Calculated properties

CdBeZn2S4 (space group R3m, #160) was studied in PET-OMat-S (machine-learned potential), where its elastic constant C44 equals 25.08 GPa, its Poisson's ratio (Hill average) equals 0.309, its longitudinal speed of sound in a polycrystal equals 5.182 km/s, its transverse speed of sound in a polycrystal equals 2.723 km/s and its elastic Debye temperature equals 333.4 K.